r²SCAN predicts that CeO2 (space group Fm-3m) (fluorite-type structure, in tension along [100], other stresses relaxed) (remark: run without spin, though a magnetic state lies lower at the highest stress; past the first instability in r2SCAN) has a σ_true at 22.5% tensile strain of 56.4 GPa, a σ_true at 25% tensile strain of 60.7 GPa, a σ_true at 27.5% tensile strain of 64.4 GPa, a σ_true at 30% tensile strain of 67.7 GPa, a σ_true at 32.5% tensile strain of 70.5 GPa and a σ_true at 35% tensile strain of 72.8 GPa.

r2SCAN on r2SCAN+rVV10 geometries predicts that a vacuum-separated HfO2 (100) slab containing 7 cation planes and constructed from the antipolar orthorhombic structure (space group Pbca) (indices in the a, b, c = 10.0, 5.2, 5.0 Å setting, adsorbate-free) (remark: not checked against measurements) has an absolute difference in E_vac between the top and bottom surfaces of 0.18 eV.

HSE06 on r2SCAN geometries gives an O atom (bonded to 1 Ga and 2 Zn at 1.81 to 1.98 Å) (the lower in coupling of 2 such) in Ga-Zn-O in the amorphous phase (Ga:Zn at. ratio 1:1) (defect-free quenched configuration #5) (remark: such values missed their lab check; a learned potential made the glass) a ¹⁷O C_Q of 4.85 MHz.

r²SCAN predicts that an O atom (bonded to 1 In and 3 Zn; to 2 In and 2 Zn without the defect; 3.55 Å from the defect) at interstitial H (charge -1; as a hydroxyl; nearest metals Ga at 2.4 Å, Ga at 2.6 Å, Ga at 2.6 Å, Zn at 2.7 Å and Zn at 2.8 Å) in amorphous In-Ga-Zn oxide (In:Ga:Zn = 1:1:4) (remark: such values missed their lab check; a learned potential made the glass; it may ionize in a larger cell; metals trap two of the electrons, and in HSE06 such forms are almost never as stable as charge +1; includes a lasting rearrangement of the glass) has a ¹⁷O C_Q of -2.25 MHz and an EFG asymmetry parameter η of 0.65.